Calculated properties

Compound  Symmetry  Case  Method  Remark  HSE06 electron effective mass along the heaviest direction [m_0]
FeO6Si2  #15  carriers: electrons  HSE06 hybrid DFT  or more, without spin-orbit coupling  50